- CuP2 (space group P21/c): LDA (remark: doubtful) direction-averaged hole mass m$_{h}$ (harmonic mean) 0.358 m₀
- rhombohedral Al2 Bi1 P1 (space group R$\bar{3}$m): LDA E$_{f}$ -0.13 eV atom⁻¹
- CdZnSe2 (space group P3m1), +1% uniaxial strain along [0001]: Stillinger-Weber (force field) elastic strain energy 0.623 meV/atom, uniaxial stress (tension positive) 0.810 GPa
- orthorhombic Co1 Fe1 Mn1 Ni1 (space group Pmm2): MEAM (force field) cell volume per atom 11.5 Å³/atom
- wurtzite MgTe (space group P63mc): GW (G0W0@PBEsol) computed lowest direct bandgap 3.483 eV [experiment: band gap 3.49 eV (β, wurtzite, direct)]
- LaLuAl2O6 (space group P-3m1): SevenNet-l3i5 (machine-learned potential) polycrystalline shear modulus in the Voigt-Reuss-Hill approximation 63.65 GPa, Hill Young's modulus E$_{H}$ 168.8 GPa, elastic constant C$_{11}$ 202.2 GPa, elastic constant C$_{12}$ 116.4 GPa, elastic constant C$_{13}$ 146.2 GPa, elastic constant C$_{33}$ 263.3 GPa
- orthorhombic ordered Cs$_{0.5}$Rb$_{2.5}$AuGe$_{4}$ (space group Pmm2), -2.4% (001) biaxial strain: PBE0@PBE (remark: doubtful: the step to a band edge, which was taken from another method's bands, may not hold here) computed band-gap energy 1.95 eV
- hexagonal Al3 Sn1 (space group P6$_{3}$/mmc): PET-OMAD-S (machine-learned potential) E$_{f}$ 0.13 eV atom⁻¹
- monoclinic Si4 V1 W1 (space group C2/m), +3% [010] uniaxial strain: LAK cell volume per atom 13.3 Å³/atom
- trigonal Ag1 Sn1 (space group P3m1): r2SCAN cell volume per atom 22.2 Å³/atom
- PdPt3Ge2Si2 (space group Pm), -1.2% biaxial strain in the (001) plane: PBE DOS within ~0.2 eV of E$_{F}$ 0.273 states/eV per atom, elastic strain energy 3.262 meV/atom, ⟨σ$_{∥}$⟩ (tension positive) -2.611 GPa
- Hf1 S4 Sn1, two-dimensional crystal, using the TiSnS$_{4}$ cell parameters: PBE average nearest-neighbor distance 2.542 Å, distance between the outermost atomic planes 3.010 Å, average distance from the Hf site to its 6 nearest neighbors 2.553 Å